Calculated properties

According to GW (G₀W₀@PBE), rhombohedral ordered Cd<sub>0.5</sub>Zn<sub>0.5</sub>S<sub>0.75</sub>Se<sub>0.25</sub> (space group R3m) has a computed band gap of 2.11 eV.
At the M06 level, cubic ScYF<sub>6</sub> (space group Fm-3m) shows a computed band gap of 8.45 eV.
According to hybrid DFT (HSE06), orthorhombic MgRb<sub>2</sub>O<sub>2</sub> (space group Ibam) has a computed band gap of 3.91 eV.
According to OFR2, AlPS4 (space group I-4) has a computed band gap of 2.34 eV.
According to DD-RSH-CAM, orthorhombic ordered Sc<sub>0.25</sub>Ga<sub>0.5</sub>Al<sub>0.25</sub>N (space group Amm2) (+1.5% strain along [100], no Poisson relaxation) has a computed band gap of 3.85 eV.
At the HSE06+D3(BJ) level, 2H-SnS2 (space group P-3m1) (-3% uniaxial strain along [1-100], other dimensions held) shows a computed band gap of 2.13 eV. Experimentally, SnS2 (P-3m1) has a band gap of 2.22 eV (single crystal, n-type, grown by chlorine vapor transport).
At the OFR2 level, monoclinic Sc<sub>3</sub>YO<sub>8</sub> (space group Cm) shows a computed band gap of 3.61 eV.
At the GW (G₀W₀@r²SCAN) level, monoclinic B<sub>4</sub>N<sub>3</sub>P (space group Cm) (under biaxial strain of -1.5% in the (001) plane) shows a computed band gap of 1.73 eV.
At the DFT (PBEsol) level, Al3As2Bi (space group Imm2) (on the lattice of Al3As2Sb) shows a computed band gap of 0.53 eV.
According to DFT (LDA), tetragonal CdZnZrY (space group I4/mmm) has a computed band gap of 0.00 eV.
At the DFT (LDA) level, gamma′-Co<sub>3</sub>Ti (under biaxial strain of -1.2% in the (110) plane) shows a computed band gap of 0.00 eV.
According to r²SCAN+D3(BJ)-ATM, triclinic KYNa<sub>2</sub>I<sub>5</sub>Br (space group P1) has a computed band gap of 3.85 eV.
According to DFT (r2SCAN), 2H-CuYO<sub>2</sub> has a computed band gap of 3.00 eV. Experimentally, CuYO2 (phase not stated) has an optical gap of 3.5 eV.
At the vdW-DF level, trigonal ordered Sr<sub>0.5</sub>Ca<sub>0.5</sub>PtGa (space group P-3m1) (fixed SrYPt<sub>2</sub>Ga<sub>2</sub> cell) shows a computed band gap of 0.00 eV.
According to HSEsol, rhombohedral TaHf<sub>2</sub>C<sub>2</sub> (space group R-3m) has a computed band gap of 0.00 eV.
At the sX-LDA level, HgSnS (space group Pmn21) shows a computed band gap of 0.74 eV.